First-principles data

1. (2×1) Si(100) with H on every dimer atom, one each, etch step F2(g) → F (on a further Si and a further Si) + F (on the site's own Si), with the surface's Si-Si parted (the first reaction of F2 near the Si-Si back bond of (*Si)2SiF2; once the site has reacted with 1 HF), 1.18 nm² cell: r2SCAN+rVV10 zero-point contribution to the reaction energy, referenced to the separated reactants and taken to the product 0.05 eV
2. Si0.5Ge0.5(100)-(2×1), with one Cl on each dimer atom, etch step (*Si)2(*SiCl)GeCl + H(g) → (*Si)2GeHCl + *SiCl• (H• breaking the Ge-Si dimer bond, from the Ge side), at a site where one Ge atom starts bonded to Cl at 2.16, Si at 2.40, Si at 2.41, Si at 2.46 Å, 1.22 nm² cell: r2SCAN+rVV10 (remark: one random arrangement of the alloy; other bonds change too) zero-point contribution to the reaction energy, referenced to the separated reactants and taken to the product 0.19 eV